Computed values

- CH3C(CH)CH3 on the Al/Ru-terminated (110) surface of RuAl: rev-vdW-DF2 Bader net charge Q_ads -0.70 e, work-function difference between the surface with and without the adsorbate, one adsorbate per 1.01 nm² -0.40 eV, maximum harmonic vibrational wavenumber of the adsorbate 3007 1/cm
- adsorbate-free rutile-type TiO2(110), ordered monolayer of the sulfonic acid C10H5F17O3S (R-SO3H → RSO3* + H*, R = 1H,1H,2H,2H-perfluorodecyl, H* on a surface anion), 2.09 molecules per square nanometre, with 2 in the computational cell: rev-vdW-DF2 (remark: sensitive to the slab's thickness) number of gauche defects in the tails 0 per cell, mean number of adsorbate–substrate bonds 2 per molecule, bond length ⟨r(O_mol–Ti_surf)⟩ 2.12 Å